monoclinic CoNiCu4(0 1 0) surface (Cm) (7.4-Å-thick slab) was studied in EAM (force field), where its surface energy per unit area equals 1.83 J m-2.
Within SevenNet-l3i5+D3(BJ) (machine-learned potential), the (10-11) surface of Ca2PbBr6 (P-31m) (9.0 Å film) is found to have a surface energy per unit area of 0.26 J m-2.
The (10-11) surface of Ta3In2Se6 (R32) (15.1 Å film) was studied in vdW-DF3-opt1 (remark: doubtful: it includes the strain energy of another functional's geometry), where its surface energy per unit area equals 1.04 J m-2.
Within r²SCAN+D4, orthorhombic GaAl2PAs2(1 0 0) surface (Immm) (7.2-Å-thick slab) (remark: doubtful: it includes the strain energy of another functional's geometry) is found to have a surface energy per unit area of 0.75 J m-2.
rhombohedral ordered Ga0.8Al0.2P(11-20) surface (R3m) (5.8-Å-thick slab) was studied in AM05 (remark: doubtful: it includes the strain energy of another functional's geometry), where its surface energy per unit area equals 0.90 J m-2.
orthorhombic In2HfO5(0 0 1) surface (Cmcm) (16.1-Å-thick slab) was studied in HSE, where its surface energy per unit area equals 1.10 J m-2.
Within HSE, the (010) surface of Hf3Ti2In (Cmmm) (6.6 Å film) (remark: doubtful: it includes the strain energy of another functional's geometry) is found to have a surface energy per unit area of 2.25 J m-2.
orthorhombic Mo6Ag(0 1 0) surface (Fmmm) (4.4-Å-thick slab) was studied in BEEF-vdW (remark: doubtful: it includes the strain energy of another functional's geometry), where its surface energy per unit area equals 2.30 J m-2.
trigonal GaPbIO6(11-20) surface (P312) (5.2-Å-thick slab) was studied in MACE-MPA-0 (machine-learned potential), where its surface energy per unit area equals 0.64 J m-2.
Within GGA-PBEsol, the (10-10) surface of Sr2Mg6Zn3 (P-62m) (7.4 Å film) is found to have a surface energy per unit area of 0.73 J m-2.
The (10-10) surface of Sc3Cu4Si2 (P-62m) (11.0 Å film) was studied in r²SCAN, where its surface energy per unit area equals 1.89 J m-2.
The (110) surface of Mg8La (I4/mmm) (13.6 Å film) was studied in GGA-PBEsol, where its surface energy per unit area equals 0.78 J m-2.
orthorhombic ordered Ga0.6Al0.4P(0 1 0) surface (Imm2) (9.6-Å-thick slab) was studied in HSE, where its surface energy per unit area equals 0.83 J m-2.
Within r²SCAN, a (0 1 0)-oriented surface of monoclinic yttrium(III) selenide (Y2Se3) (C2/c) (12.0-Å-thick slab) is found to have a surface energy per unit area of 0.47 J m-2.
cubic TiNb2Mo(1 1 0) surface (F-43m) (4.5-Å-thick slab) was studied in mBEEF (remark: doubtful: it includes the strain energy of another functional's geometry), where its surface energy per unit area equals 2.15 J m-2.
Within GGA-PBEsol, orthorhombic Ca2AlSi(0 1 0) surface (Amm2) (11.1-Å-thick slab) is found to have a surface energy per unit area of 0.97 J m-2.
tetragonal CeSbTe(1 0 0) surface (P4/nmm) (8.6-Å-thick slab) was studied in GGA-PBEsol, where its surface energy per unit area equals 0.88 J m-2.
Within r²SCAN, the (110) surface of SrScCuSeTe2 (Cmcm) (4.0 Å film) is found to have a surface energy per unit area of 0.57 J m-2.
Within WC, the (111) surface of antifluorite Mg2Ge (Fm-3m) (14.7 Å film) (remark: doubtful: it includes the strain energy of another functional's geometry) is found to have a surface energy per unit area of 0.65 J m-2.
rhombohedral InGa3N2As2(11-20) surface (R3m) (9.1-Å-thick slab) was studied in GGA-PBEsol, where its surface energy per unit area equals -0.02 J m-2.
Within PET-OMat-S (machine-learned potential), orthorhombic WPt2(0 0 1) surface (Cmcm) (4.5-Å-thick slab) is found to have a surface energy per unit area of 1.81 J m-2.
monoclinic InAlTe3(0 1 0) surface (P21/c) (12.2-Å-thick slab) was studied in GGA-PBEsol, where its surface energy per unit area equals 0.22 J m-2.
Within GGA-PBEsol, the (100) surface of ScBiO3 (P21/c) (13.0 Å film) is found to have a surface energy per unit area of 0.55 J m-2.
Within HSE, orthorhombic ordered Ba0.75Sr0.25(0 0 1) surface (Cmcm) (13.7-Å-thick slab) (remark: doubtful: it includes the strain energy of another functional's geometry) is found to have a surface energy per unit area of 0.32 J m-2.
Within MACE-MPA-0 (machine-learned potential), tetragonal TaPd2Cu(1 1 0) surface (P4/mmm) (4.0-Å-thick slab) is found to have a surface energy per unit area of 1.74 J m-2.
The (100) surface of SrMgPdGe2 (I-4m2) (4.3 Å film) was studied in HSE (remark: doubtful: it includes the strain energy of another functional's geometry), where its surface energy per unit area equals 0.89 J m-2.
orthorhombic NbPtSi(0 1 0) surface (Pnma) (5.7-Å-thick slab) was studied in HSE (remark: doubtful: it includes the strain energy of another functional's geometry), where its surface energy per unit area equals 2.57 J m-2.
rhombohedral LaYGeSe(11-20) surface (R3m) (6.3-Å-thick slab) was studied in PET-MAD-S 1.6 (machine-learned potential), where its surface energy per unit area equals 1.28 J m-2.
orthorhombic La3GeS2(1 0 0) surface (Immm) (8.5-Å-thick slab) was studied in GGA-PBEsol, where its surface energy per unit area equals 1.17 J m-2.
Within HSE, beta-SrHN(0 1 0) surface (9.7-Å-thick slab) (remark: doubtful: it includes the strain energy of another functional's geometry) is found to have a surface energy per unit area of 0.80 J m-2.
Within MS0, tetragonal Cu4ZrS4(0 0 1) surface (I-42m) (5.3-Å-thick slab) (remark: doubtful: it includes the strain energy of another functional's geometry) is found to have a surface energy per unit area of 0.28 J m-2.
Within PET-MAD-S 1.6 (machine-learned potential), orthorhombic BaAg2HfSe4(0 1 0) surface (I222) (11.4-Å-thick slab) is found to have a surface energy per unit area of 0.26 J m-2.